Simulation summary

- the gas-phase dissociation PN⁺ → P + N⁺, parent molecule: phosphorus mononitride: ωB97M-V//ωB97X-D3(BJ) (remark: not checked against measurements) dissociation energy at 0 K 8.95 eV
- gaseous Mo(iPrCp)2H2⁻, doublet, anion of: dihydridobis(isopropylcyclopentadienyl)molybdenum: ωB97X-D3(BJ) (remark: the ion is at best metastable) Hirshfeld charge on the Mo atom 0.35 e, least positive Hirshfeld charge on one isopropylcyclopentadienyl ligand -0.53 e, most positive Hirshfeld charge on one isopropylcyclopentadienyl ligand -0.52 e, Hirshfeld charge on each lone H on the central Mo -0.14 e, Hirshfeld spin population on the Mo atom 0.67, lowest Hirshfeld spin population on one isopropylcyclopentadienyl ligand 0.16
- an isolated pair of neutral In and W atoms, lowest electronic state found, relative to the separate atoms: scalar-relativistic PBE0 (remark: not checked against measurements; lacks spin-orbit coupling, which matters here) interaction energy (1.8 Å apart) 9.731 eV, interaction energy (2 Å apart) 3.549 eV, interaction energy (2.2 Å apart) 0.675 eV, interaction energy (2.4 Å apart) -0.891 eV, interaction energy (2.6 Å apart) -1.534 eV
- bare Ru(0001) versus α-cristobalite SiO2(101) with 4.9 Cl per nm², initial uptake of tricarbonyl(trimethylenemethane)ruthenium after the inhibitor aniline (100 Pa; a layer with a one-molecule gap in each cell wherever it stays), at 10 Pa precursor: transition-state theory on rev-vdW-DF2//r²SCAN+rVV10 (no better than guessing on published processes) (remark: this method missed its lab check on sticking probabilities; first steps on ideal surfaces, not a film's selectivity; this approach missed its lab check on selectivity; uptake on Ru(0001) may be too high) log10 of the uptake rate on Ru(0001) over that on chlorinated cristobalite (150 °C) 21.4, log10 of the uptake rate on Ru(0001) over that on chlorinated cristobalite (250 °C) 17.9, log10 of the uptake rate on Ru(0001) over that on chlorinated cristobalite (350 °C) 15.5
- gaseous ZrFCl3, name: trichlorofluorozirconium: ωB97X-D3(BJ) Hirshfeld charge on the Zr atom 0.74 e, Hirshfeld charge on the F atom -0.24 e, Hirshfeld charge on each Cl atom -0.17 e
- N2 adsorbed on bare Cu(111), coverage 1.14 per nm², intact: RPBE (remark: the same calculation in r2SCAN+rVV10 missed its lab check) adsorption energy (negative if bound) -0.01 eV
- HfN [Fm-3m], vacancy-mediated silicon diffusion, Hf sublattice, paired with V_Hf, rich limits at the elemental references or the onset of spontaneous vacancy formation, other compounds not considered: RPBE on r²SCAN geometries (remark: the same calculation in r2SCAN missed its lab check; diffusion in real samples may be far faster) activation energy of diffusion with equilibrium vacancies (Hf-rich) 4.27 eV, activation energy of diffusion with equilibrium vacancies (N-rich) 3.51 eV
- aqueous cleavage of the Si-H bond of SiH(SiH3)2-H (a cluster model of silicon) by HF2⁻ with NH4⁺, associative reaction path, 1 M etchant as a preformed complex, 3 added explicit waters: ωB97M-V/C-PCM//B3LYP-D4 (remark: this method missed its lab check; the change with temperature is unreliable) log10 of the Eyring rate per bond in s⁻¹ (80 °C, 1 mol/L of preassociated etchant) -1.7